HSE06 on r²SCAN+rVV10 geometries predicts that a freestanding Hf₀.₅Zr₀.₅O₂ membrane with (100) faces and 8 cation layers, derived from the polar oIII polymorph (Pca2_1) (polar axis c, Hf and Zr in alternate planes, with 2 H2O taken up on each face per 26 Å² cell) (remark: this method missed its lab check; sensitive to the arrangement of H; the k-mesh can miss a band edge) has an ionization energy (IE) from the bulk VBM at the face with positive polarization charge of 6.76 eV and an IE from the bulk valence band edge (P⁻ face) of 7.20 eV.